Computed values

bare Mo(110) compared with bare amorphous HfO2, initial uptake of bis(ethylbenzene)molybdenum with no inhibitor, precursor partial pressure 10 Pa; transition-state theory on rev-vdW-DF2//r2SCAN+rVV10 (no better than guessing on published processes) (remark: this method missed its lab check on sticking probabilities; first steps on ideal surfaces, not a film's selectivity; one patch of a glass that a learned potential made; this approach missed its lab check on selectivity; uptake on Mo(110) may be too high; uptake on bare HfO2 is rough); lg of the Mo(110)/bare HfO2 uptake rate ratio at 150 °C: 11.9; lg of the Mo(110)/bare HfO2 uptake rate ratio at 250 °C: 10.9; lg of the Mo(110)/bare HfO2 uptake rate ratio at 350 °C: 10.1